First-principles data

With rev-vdW-DF2, we obtain for an ordered monolayer of the alkyne C10H18 (Si-H* + R-C≡CH → Si-CH=CHR*, R = octyl) on Si(110) surface whose outermost atoms are each bonded to one terminal H (2-molecule cell, 3.19 molecules/nm²) (remark: this kind of calculation missed its lab check; such tilts were far too large) a mean polar angle of the tail axes w.r.t. the surface normal of 56.5 °. With rev-vdW-DF2, we obtain for an ordered monolayer of the sulfonic acid C8H18O3S (R-SO3H → RSO3* + H*, R = octyl, H* on a surface anion) on bare rutile GeO2(110) (4.2 molecules per nm², 3 per cell) (remark: this kind of calculation missed its lab check; sensitive to the slab's thickness; such tilts were far too large; not every molecule is bonded to the surface) a mean polar angle of the tail axes w.r.t. the surface normal of 39.3 °.